[AM05] YAuO2 [P63/mmc]: directional harmonic mean hole mass ⟨1/mh*⟩⁻¹ = 0.816 m₀
[mTASK] N2O [Pnma, orthorhombic], +3.38% shear strain between [001] and [100] (remark: doubtful): directional harmonic mean hole mass ⟨1/mh*⟩⁻¹ = 4.170 m₀
[r2SCAN] YBiO2Se [Cmcm], +1.2% biaxial strain in the (100) plane: directional harmonic mean hole mass ⟨1/mh*⟩⁻¹ = 0.631 m₀, elastic strain energy = 2.627 meV per atom, mean in-plane stress σ∥ (positive = tensile) = 1.916 GPa
[SG4] CsHBr2 [I4/mcm, tetragonal] (remark: doubtful): directional harmonic mean hole mass ⟨1/mh*⟩⁻¹ = 1.247 m₀
[optPBE-vdW] Hf4ZrSe10, nanosheet: directional harmonic mean hole mass ⟨1/mh*⟩⁻¹ = 0.185 m₀
[LDA] Mg2CdI6 [C2/m, monoclinic], at 8 GPa: directional harmonic mean hole mass ⟨1/mh*⟩⁻¹ = 0.658 m₀
[r2SCAN] Mg3Cd2S2Te3 [Cm, monoclinic]: directional harmonic mean hole mass ⟨1/mh*⟩⁻¹ = 0.548 m₀
[LDA] K2MnCl4Br2 [I4/mmm, tetragonal], -1.2% uniaxial strain along [001] (remark: doubtful): directional harmonic mean hole mass ⟨1/mh*⟩⁻¹ = 1.139 m₀
[WC] CsTaCl6 [R-3]: directional harmonic mean hole mass ⟨1/mh*⟩⁻¹ = 1.852 m₀
[HSE06+D3] CO2 [P42/mnm, tetragonal] (remark: doubtful: two programs disagree under rVV10): directional harmonic mean hole mass ⟨1/mh*⟩⁻¹ = 3.472 m₀
[PBEsol+D3(BJ)] C14H8N2 [P21, monoclinic] (remark: doubtful: this method may have relaxed the cell to another structure than the given one): directional harmonic mean hole mass ⟨1/mh*⟩⁻¹ = 3.055 m₀
[SCAN] C2H5O3Re [P21/c] (remark: doubtful): directional harmonic mean hole mass ⟨1/mh*⟩⁻¹ = 6.748 m₀
[r²SCAN+D3(BJ)] Ba2In2O5 [Ima2, orthorhombic], +2% uniaxial strain along [010], other dimensions held (remark: doubtful): directional harmonic mean hole mass ⟨1/mh*⟩⁻¹ = 0.762 m₀
[vdW-DF-cx] ScOI [Pmmn, orthorhombic]: directional harmonic mean hole mass ⟨1/mh*⟩⁻¹ = 0.893 m₀
[SCAN] Hf3Pt2NiSi3 [P3m1, trigonal]: directional harmonic mean hole mass ⟨1/mh*⟩⁻¹ = 0.921 m₀
[TASK] NaAgC2N2 [R-3m, rhombohedral]: directional harmonic mean hole mass ⟨1/mh*⟩⁻¹ = 2.324 m₀, median energy of optical transitions = 8.783 eV
[AM05] Ga2TeSe2 [P1, triclinic]: directional harmonic mean hole mass ⟨1/mh*⟩⁻¹ = 0.333 m₀
[MS1] Sc6MoO12 [R-3] (remark: doubtful): directional harmonic mean hole mass ⟨1/mh*⟩⁻¹ = 1.131 m₀
[r2SCAN] Sc5GaN6 [C2/m, monoclinic]: directional harmonic mean hole mass ⟨1/mh*⟩⁻¹ = 0.409 m₀
[PBEsol] BaCa2GaO4F [I4/mcm, tetragonal] (remark: doubtful): directional harmonic mean hole mass ⟨1/mh*⟩⁻¹ = 2.229 m₀
[OFR2] scheelite-type YVO4 [I41/a], +2.4% biaxial strain in the (100) plane, other dimensions held: directional harmonic mean hole mass ⟨1/mh*⟩⁻¹ = 2.463 m₀
[r2SCAN] Sc3IrO6 [R-3], -1% biaxial strain in the (0001) plane (remark: doubtful): directional harmonic mean hole mass ⟨1/mh*⟩⁻¹ = 2.444 m₀
[r2SCAN] CrBrI2 [Cmcm] (remark: not the ground state): directional harmonic mean hole mass ⟨1/mh*⟩⁻¹ = 1.500 m₀, highest spin magnetic moment among all atomic sites = 3.138 μ_B
[PBEsol] Ca3YNP2 [Immm]: directional harmonic mean hole mass ⟨1/mh*⟩⁻¹ = 0.254 m₀